Computed values

amorphous InGaZnO4 quenched at 3 K/ps, hydroxyl's H at interstitial H (charge +1) | HSE06 on r²SCAN geometries (remark: such values missed their lab check, which had only other elements; a learned potential made the glass; some sites include a lasting rearrangement of the glass) | absolute ²H quadrupole coupling constant C_Q, averaged over 26 sites 0.235 MHz | lower end of the range of ²H C_Q magnitudes at 26 sites 0.145 MHz | unsigned quadrupolar coupling C_Q of the ²H nucleus, greatest value among 26 sites 0.301 MHz | site-to-site variation in the absolute ²H quadrupole coupling constant C_Q (1σ, 26 sites) 0.040 MHz | site-averaged ²H NMR quadrupolar coupling magnitude C_Q (4 sites whose oxygen is bonded to 2 indium and 1 zinc neighbours) 0.272 MHz | site-averaged ²H NMR quadrupolar coupling magnitude C_Q (3 sites whose oxygen is bonded to 1 indium and 1 gallium neighbours) 0.211 MHz
amorphous SiO2 with 4.1 OH per nm², reaction [C2H3O2]* + AlMe2(OiPr) → Me* + [C2H3O2]AlMe(OiPr) (AlMe2(OiPr) = isopropoxodimethylaluminium) at a full inhibitor layer of acetic acid (bound by AcOH + OH* → C2H3O2* + H2O; 3.4 per nm²), 1.45 nm² cell | ωB97M-V//r²SCAN+rVV10 (remark: not checked against measurements; an unconfirmed saddle; one patch of a glass that a learned potential made; the slab has a lower form) | ETS relative to the separated reactants 0.06 eV | energy barrier with respect to the adsorbed state 1.52 eV